First-principles data

NaBaCeSbO6 (F-43m, cubic), uniaxial [111] strain of -1.5%
functional: SevenNet-l3i5+D3(BJ) (machine-learned potential)
volume: 14.9 Å³ per atom

Sr<sub>2</sub>AlTaO<sub>6</sub> (strontium aluminum tantalate) (P4/mmm)
functional: MACE-MPA-0 (machine-learned potential)
volume: 12.4 Å³ per atom